Computed values

r2SCAN meta-GGA run on orthorhombic VTiSi₂ (No. 65) finished: a = 3.466 angstrom, lattice constant b = 4.227 angstrom, c-axis lattice parameter = 7.425 angstrom